Calculated properties

Calculations on ordered SnS₀.₅Se₁.₅ in P-3m1 (+2% axial strain in the [1-100] direction) with PBE+D3(BJ) yield a hole effective mass m_h* harmonically averaged over directions of 0.518 m₀, a strain energy per atom of 2.789 meV atom⁻¹ and a uniaxial stress (tension positive) of 1.801 GPa. With DFT (r2SCAN), we obtain for Mg₆ZnO₇ in R-3m (+2% axial strain in the [11-20] direction) a hole effective mass m_h* harmonically averaged over directions of 1.689 m₀, a strain energy per atom of 3.445 meV atom⁻¹ and a uniaxial stress (tension positive) of 5.795 GPa. With DFT (PBE), we obtain for 1T-HfS2 in P-3m1 (-3% biaxial strain in the (0001) plane) a hole effective mass m_h* harmonically averaged over directions of 0.325 m₀. With DFT (PBEsol), we obtain for Ge₂HfN₄ in Pm (ε_biax = +3% in the (010) plane) (remark: doubtful) a hole effective mass m_h* harmonically averaged over directions of 1.175 m₀ and a strain energy per atom of 22.80 meV atom⁻¹. With PBE+D3(BJ), we obtain for MgCd₂ZnSe₄ in Amm2 a hole effective mass m_h* harmonically averaged over directions of 0.253 m₀. Calculations on BiLuO₃ in P3m1 with DFT (r2SCAN) yield a hole effective mass m_h* harmonically averaged over directions of 0.554 m₀. Calculations on Na6S5O in P31m with mBJ (remark: doubtful) yield a hole effective mass m_h* harmonically averaged over directions of 5.385 m₀. Calculations on 24R-ZnS in R3m with DFT (PBE) yield a hole effective mass m_h* harmonically averaged over directions of 0.394 m₀. Experimentally, ZnS (phase not stated) has a hole mass of 0.59 m_e.